{"formula": "ordered Hf₀.₅Zr₀.₅Si(010) surface", "sg": "P2₁/m, #11", "case": "5.7-Å-thick slab", "xc": "GGA-PBE", "surface energy per unit area [J/m2]": 1.79}
{"formula": "ordered Ga₀.₂Al₀.₈As", "sg": "Imm2, #44", "case": "neutral vacant arsenic site (next to 3 Al and 1 Ga), 30-atom cell, μi = μi(pure element)", "xc": "GGA-PBEsol", "remark": "doubtful: it includes the strain energy of another functional's geometry", "formation energy E_f [eV]": 3.50}
{"formula": "Cd1 Se1 Sn1 Te1(112̄0) surface", "sg": "R3m, #160", "case": "4.3-Å-thick slab", "xc": "GGA-PBEsol", "calculated Eg^dir [eV]": 1.879}
{"formula": "Al3 Ga2 In1 N6", "sg": "P1, #1", "xc": "HSEsol", "calculated max. energy gap near EF [eV]": 3.410, "calculated HOMO-LUMO energy gap ΔEHL [eV]": 3.410}